First-principles data

SiH₂Cl(ads) → SiH₂(ads) + Cl(ads) on TiSi(210) (Si termination, b < c < a setting) by r2SCAN+rVV10//rev-vdW-DF2 (remark: the same calculation in rev-vdW-DF2 missed its lab check) => activation barrier relative to the adsorbed reactant 0.08 eV
loss of one H atom from adsorbed SiHCH₃ to the surface, forming SiCH₃* and H*, on Si-terminated CoSi₂(111) by rev-vdW-DF2 (remark: this method missed its lab check; the barrier may be too low, as DFT didn't follow the whole path) => activation barrier relative to the adsorbed reactant 0.82 eV
reaction Hf(HN(CH3)2)(N(CH3)2)(NH)* → Hf(N(CH3)2)(NH)* + HN(CH3)2* on Hf/N-terminated HfN(100) by rev-vdW-DF2 (remark: this method missed its lab check; the program warned about an electronic state) => activation barrier relative to the adsorbed reactant 0.79 eV
the reaction SiI3OC(CH3)(CHC(CH3)(O))* → SiI2OC(CH3)(CHC(CH3)(O))* + I* on Si-terminated MnP-type RhSi(011) (axes b < a < c) by rev-vdW-DF2 (remark: this method missed its lab check; a lower, chelated state may have been missed) => activation barrier relative to the adsorbed reactant 0.34 eV
reaction W((CH3)3CN)2* → W(CH3C(CH2)(CH3)N)((CH3)3CN)* + H* on Si-terminated tetragonal WSi2(112) by optB88-vdW//rev-vdW-DF2 (remark: the same calculation in rev-vdW-DF2 missed its lab check) => activation barrier relative to the adsorbed reactant 1.71 eV
reaction Si(CH3)2(N(C(CH3)(NCH3))(CH3))* → Si(CH3)(N(C(CH3)(NCH3))(CH3))* + CH3* on Cu(111) by optB88-vdW//rev-vdW-DF2 (remark: the same calculation in rev-vdW-DF2 missed its lab check) => activation barrier relative to the adsorbed reactant 1.40 eV
the reaction CH2OH* → CH2* + OH* on Al/Rh-terminated RhAl(110) by rev-vdW-DF2 (remark: this method missed its lab check) => activation barrier relative to the adsorbed reactant 0.53 eV
*CHC → *C2 + *H on t-MoSi₂(112) (tetragonal phase, Si-terminated) by RPBE//rev-vdW-DF2 => activation barrier relative to the adsorbed reactant 2.11 eV
CHCHCHCHCCCHCH(ads) → CHCHCCCHCH(ads) + C₂H₂(ads) on IrSi(011) with Si termination, axes b < a < c by RPBE//rev-vdW-DF2 => activation barrier relative to the adsorbed reactant 1.37 eV
transfer of PF₂ from adsorbed Mo(PF₂) to the Mo(110) surface, leaving a Mo adatom by RPBE//rev-vdW-DF2 (remark: the saddle has no imaginary mode on a rigid slab) => activation barrier relative to the adsorbed reactant 0.22 eV
reaction H₂* → 2 H* on Si-terminated Mo₃Si(110) by r2SCAN+rVV10//rev-vdW-DF2 (remark: the same calculation in rev-vdW-DF2 missed its lab check) => activation barrier relative to the adsorbed reactant 0.26 eV, E_TS − E(gas-phase reactant) -0.19 eV
*CH₃C(N)N → *CH₃CN + *N over Co(0001) by RPBE//rev-vdW-DF2 (remark: the program warned about an electronic state) => activation barrier relative to the adsorbed reactant 0.84 eV
loss of one H atom from adsorbed NH₂ to the surface, forming NH* and H*, on Al-terminated Al₃Ta(110) by r2SCAN+rVV10//rev-vdW-DF2 (remark: the same calculation in rev-vdW-DF2 missed its lab check) => activation barrier relative to the adsorbed reactant 1.56 eV
reaction Ru(PhEt)(chd)* → Ru(chd)* + PhEt* on Ru(0001) precovered with 0.6 PhEt per nm², 1.59 nm² cell, PhEt: ethylbenzene, chd: 1,3-cyclohexadiene by r2SCAN+rVV10//rev-vdW-DF2 (remark: the same calculation in rev-vdW-DF2 missed its lab check on clean surfaces' barriers; DFT didn't follow the whole path) => activation barrier relative to the adsorbed reactant 1.04 eV
the reaction CH2CHC* → CHCHC* + H* on Ni-terminated δ-Ni2Si(100) (axes b < a < c) by r2SCAN+rVV10//rev-vdW-DF2 (remark: the same calculation in rev-vdW-DF2 missed its lab check) => activation barrier relative to the adsorbed reactant 0.97 eV
reaction CN* → C* + N* on Al-terminated θ-CuAl2(001) by r2SCAN+rVV10//rev-vdW-DF2 (remark: the same calculation in rev-vdW-DF2 missed its lab check; the surface itself rearranges) => activation barrier relative to the adsorbed reactant 1.66 eV